DFT results

When a (11-21)-oriented Ti<sub>2</sub>MnFe<sub>3</sub> surface in P6<sub>3</sub>/mmc, No. 194 is calculated with DFT-r2SCAN, the surface energy is 2.51 J/m2.
We ran DFT-r2SCAN on a (30-1)-oriented Cd<sub>2</sub>Si<sub>2</sub>SbP<sub>3</sub> surface in C2, No. 5 and found that its surface energy is 0.67 J/m2.
We ran DFT-r2SCAN on the (111) surface of Co3Pt in Pm-3m and found that its surface energy is 2.06 J/m2.
When a (111)-oriented LiLa<sub>4</sub>NiO<sub>8</sub> surface in Cmmm, No. 65 is calculated with DFT-r2SCAN, the surface energy is 1.12 J/m2.
We ran r²SCAN+rVV10 on a (110) slab of SiClF<sub>3</sub> (chlorotrifluorosilane) in Cmc2<sub>1</sub>, No. 36 and found that its surface energy is 0.08 J/m2.
We ran DFT-r2SCAN on the (131) surface of Al5Si in Cmmm and found that its surface energy is 0.83 J/m2.
We ran DFT-r2SCAN on a (11-20)-oriented La<sub>2</sub>Mn<sub>3</sub>Cu<sub>9</sub>Sb<sub>7</sub> surface in P-6, No. 174 and found that its surface energy is 0.79 J/m2.
We ran DFT-r2SCAN on a (101)-oriented FeCo<sub>2</sub>B surface in Pnma, No. 62 and found that its surface energy is 2.69 J/m2.
When the (001) surface of CdCr2SeS3 in Imm2 is calculated with DFT-r2SCAN, the surface energy is 0.77 J/m2.
When the (110) surface of Sc2Ni3Si4 in Cmce (no spin) is calculated with DFT-r2SCAN, the surface energy is 1.82 J/m2.
When a (001)-oriented Zn<sub>5</sub>SeS<sub>4</sub> surface in I-4m2, No. 119 is calculated with DFT-r2SCAN, the surface energy is 0.71 J/m2.
When a (221)-oriented Ti<sub>2</sub>CrRh surface in Fm-3m, No. 225 is calculated with DFT-r2SCAN, the surface energy is 2.16 J/m2.
We ran r²SCAN+rVV10 on a (120)-oriented wurtzite-derived cadmium germanium nitride surface and found that its surface energy is 1.86 J/m2.
When a (11-21)-oriented ScFe<sub>3</sub>B<sub>2</sub> surface in P6/mmm, No. 191 is calculated with DFT-r2SCAN, the surface energy is 2.40 J/m2.
When a (150)-oriented Sr<sub>2</sub>MgP<sub>2</sub> surface in Cmc2<sub>1</sub>, No. 36 is calculated with r²SCAN+rVV10, the surface energy is 0.94 J/m2.
When a (011)-oriented Y<sub>2</sub>TeSe<sub>2</sub> surface in Immm, No. 71 is calculated with r²SCAN+rVV10, the surface energy is 0.47 J/m2.
When a (210)-oriented AuAl surface in Pnma, No. 62 is calculated with DFT-r2SCAN, the surface energy is 1.09 J/m2.
When a (10-17)-oriented dolomite-type SrSn(BO<sub>3</sub>)<sub>2</sub> surface is calculated with DFT-r2SCAN, the surface energy is 0.96 J/m2.
When a (121)-oriented LuFeB<sub>4</sub> surface in Pbam, No. 55 is calculated with DFT-r2SCAN, the surface energy is 2.64 J/m2.
When a (041)-oriented Mg<sub>2</sub>Pt<sub>4</sub>Si<sub>3</sub> surface in Cmce, No. 64 is calculated with DFT-r2SCAN, the surface energy is 1.17 J/m2.
We ran DFT-r2SCAN on the (107) surface of Co4Pd3 in I4/mmm and found that its surface energy is 1.75 J/m2.
When a (10-11)-oriented Al<sub>3</sub>BC surface in P6<sub>3</sub>/mmc, No. 194 is calculated with DFT-r2SCAN, the surface energy is 1.95 J/m2.
We ran DFT-r2SCAN on a (11-21)-oriented Hf<sub>3</sub>Nb<sub>2</sub>Ga<sub>3</sub> surface in P6<sub>3</sub>/mcm, No. 193 and found that its surface energy is 2.32 J/m2.
We ran DFT-r2SCAN on a (111)-oriented defect zinc-blende Si<sub>3</sub>P<sub>4</sub> surface (remark: may be polar) and found that its surface energy is 0.96 J/m2.
We ran DFT-r2SCAN on a (211)-oriented TiSb<sub>12</sub>O<sub>20</sub> surface in I23, No. 197 (remark: perhaps lowered by a distortion) and found that its surface energy is 0.31 J/m2.
We ran DFT-r2SCAN on a (11-20)-oriented Fe<sub>2</sub>Ge surface in P-3m1, No. 164 and found that its surface energy is 1.11 J/m2.
When a (111)-oriented spinel cadmium chromium sulfide surface is calculated with DFT-r2SCAN, the surface energy is 1.03 J/m2.
We ran DFT-r2SCAN on the (01-12) surface of kagome Fe3Sn2 in R-3m (remark: perhaps lowered by a distortion) and found that its surface energy is 1.12 J/m2.
When a (31-1)-oriented Li<sub>2</sub>CaI<sub>4</sub> surface in C2/m, No. 12 is calculated with r²SCAN+rVV10, the surface energy is 0.22 J/m2.
We ran DFT-r2SCAN on a (100)-oriented Ca<sub>12</sub>Be<sub>17</sub>O<sub>29</sub> surface in F-43m, No. 216 (remark: may be polar) and found that its surface energy is 1.90 J/m2.
When a (102)-oriented Pd<sub>4</sub>InSi surface in Pnma, No. 62 is calculated with DFT-PBEsol, the surface energy is 1.51 J/m2.
When the (20-1) surface of In2Si2O7 in C2/m is calculated with DFT-r2SCAN, the surface energy is 1.25 J/m2.